Computed values

[r²SCAN] Tl2CaIrO6 (space group P21/c): N(E_F) including spin-orbit coupling = 0.20 per eV per atom
[r²SCAN] CaMg2Au4Zn (space group R-3m): N(E_F) including spin-orbit coupling = 0.29 per eV per atom
[r²SCAN] Zr2Ta3Ru (space group P63/mmc, No. 194): N(E_F) including spin-orbit coupling = 0.51 per eV per atom, spin-orbit-corrected cohesive energy E_coh = 6.91 eV/atom
[r²SCAN] Mg4Pt3Au (space group P4/mmm, No. 123): N(E_F) including spin-orbit coupling = 0.22 per eV per atom
[r²SCAN] TaFeAl (space group Amm2, No. 38): N(E_F) including spin-orbit coupling = 0.51 per eV per atom, spin-orbit-corrected cohesive energy E_coh = 5.55 eV/atom
[r²SCAN] AuCu3-type PuPd3: N(E_F) including spin-orbit coupling = 1.34 per eV per atom
[r²SCAN] Sr2PdSn6 (space group Amm2): N(E_F) including spin-orbit coupling = 0.36 per eV per atom
[r²SCAN] Zr5AgSn3 (space group P63/mcm, No. 193): N(E_F) including spin-orbit coupling = 0.69 per eV per atom
[r2SCAN+rVV10] NbWS4 (space group Pm, No. 6): N(E_F) including spin-orbit coupling = 0.38 per eV per atom, spin-orbit-corrected cohesive energy E_coh = 5.54 eV/atom
[r2SCAN+rVV10] AgSn2Te3 (space group Immm, No. 71): N(E_F) including spin-orbit coupling = 0.34 per eV per atom
[r²SCAN] Sc6RuIr5 (space group Cmmm, No. 65): N(E_F) including spin-orbit coupling = 0.21 per eV per atom, spin-orbit-corrected cohesive energy E_coh = 6.22 eV/atom
[r²SCAN] HfZrIr (space group Pnma): N(E_F) including spin-orbit coupling = 0.68 per eV per atom, spin-orbit-corrected cohesive energy E_coh = 6.82 eV/atom